Simulation summary

According to r2SCAN+rVV10, the reaction WCl5 → WCl4* + Cl* at a full inhibitor layer of acetic acid (bound by AcOH → C2H3O2* + ½ H2; 5.6 per nm²) on bare TiN(100) (1.78 nm² cell) has a Bader charge of the reacting Ti atom at the transition state of 2.05 e, a Bader charge of the reacting W atom at the transition state of 1.94 e and a Bader charge of the reacting Cl atom at the transition state of -0.69 e.
At the r2SCAN+rVV10 level, the ligand transfer O* + SO2Cl2 → O-SO2Cl* + Cl*, which hands Cl to a top Ti atom (originally bonded to 5 O) on anatase TiO2(101) without adsorbates (1.55 nm² supercell) shows a Bader charge of the reacting Ti atom at the transition state of 2.31 e, a Bader charge of the reacting O atom at the transition state of -1.22 e, a Bader charge of the reacting S atom at the transition state of 3.00 e and a Bader charge of the reacting Cl atom at the transition state of -0.34 e.